Simulation summary

Y4CuAuZn2 in Pmm2, no. 25 by SOGGA -> cell volume per atom 21 Å^3/atom
RhPt3 in Pm-3m, no. 221 by r²SCAN -> cell volume per atom 15 Å^3/atom